Simulation summary

We ran DFT-r2SCAN on monoclinic Sr2LaNi4Ga2 (space group C2/m, no. 12) and found that its ωp is 3.28 eV, its root mean square (RMS) electron velocity on the Fermi surface is 3.84 ×10⁵ m/s, its λ × ρ0 is 18.8 ×10⁻¹⁶ Ω m², its minimum plasma frequency is 2.16 eV, its maximum Drude plasma frequency is 4.38 eV and its resistivity × MFP along the best axis is 12.1 ×10⁻¹⁶ Ω m².
When hexagonal Mg3Rh2IrIn3 (space group P-62m, no. 189) is calculated with DFT-r2SCAN, the ωp is 4.82 eV, the root mean square (RMS) electron velocity on the Fermi surface is 5.94 ×10⁵ m/s, the λ × ρ0 is 13.1 ×10⁻¹⁶ Ω m², the minimum plasma frequency is 3.83 eV, the maximum Drude plasma frequency is 5.25 eV and the resistivity × MFP along the best axis is 11.4 ×10⁻¹⁶ Ω m².
When monoclinic Mg8In2Ga (space group C2/m, no. 12) is calculated with DFT-r2SCAN, the ωp is 6.77 eV, the root mean square (RMS) electron velocity on the Fermi surface is 10.1 ×10⁵ m/s, the λ × ρ0 is 11.4 ×10⁻¹⁶ Ω m², the minimum plasma frequency is 6.65 eV, the maximum Drude plasma frequency is 6.87 eV and the resistivity × MFP along the best axis is 11.1 ×10⁻¹⁶ Ω m².
We ran DFT-r2SCAN on triclinic Pd2PtAu3 (space group P-1, no. 2) and found that its ωp is 4.43 eV, its root mean square (RMS) electron velocity on the Fermi surface is 4.69 ×10⁵ m/s, its λ × ρ0 is 13.9 ×10⁻¹⁶ Ω m², its minimum plasma frequency is 3.73 eV, its maximum Drude plasma frequency is 5.05 eV and its resistivity × MFP along the best axis is 11.6 ×10⁻¹⁶ Ω m².
When rhombohedral Sc2PdZn16 (space group R3m, no. 160) is calculated with DFT-r2SCAN, the ωp is 3.59 eV, the root mean square (RMS) electron velocity on the Fermi surface is 4.55 ×10⁵ m/s, the λ × ρ0 is 18.9 ×10⁻¹⁶ Ω m², the minimum plasma frequency is 3.36 eV, the maximum Drude plasma frequency is 4.01 eV and the resistivity × MFP along the best axis is 15.3 ×10⁻¹⁶ Ω m².
We ran r²SCAN+rVV10 on tetragonal PdTeI (space group P42/mmc, no. 131) and found that its ωp is 4.03 eV, its root mean square (RMS) electron velocity on the Fermi surface is 7.85 ×10⁵ m/s, its λ × ρ0 is 25.6 ×10⁻¹⁶ Ω m², its minimum plasma frequency is 1.25 eV, its maximum Drude plasma frequency is 6.76 eV and its resistivity × MFP along the best axis is 9.75 ×10⁻¹⁶ Ω m².
We ran DFT-r2SCAN on orthorhombic ZrRhAl (space group Pnma, no. 62) and found that its ωp is 3.41 eV, its root mean square (RMS) electron velocity on the Fermi surface is 3.87 ×10⁵ m/s, its λ × ρ0 is 17.5 ×10⁻¹⁶ Ω m², its minimum plasma frequency is 2.65 eV, its maximum Drude plasma frequency is 3.83 eV and its resistivity × MFP along the best axis is 14.2 ×10⁻¹⁶ Ω m².
We ran DFT-r2SCAN on tetragonal Rh4PdIn5 (space group P4/mmm, no. 123) and found that its ωp is 4.67 eV, its root mean square (RMS) electron velocity on the Fermi surface is 6.27 ×10⁵ m/s, its λ × ρ0 is 15.9 ×10⁻¹⁶ Ω m², its minimum plasma frequency is 4.51 eV, its maximum Drude plasma frequency is 4.97 eV and its resistivity × MFP along the best axis is 14.7 ×10⁻¹⁶ Ω m².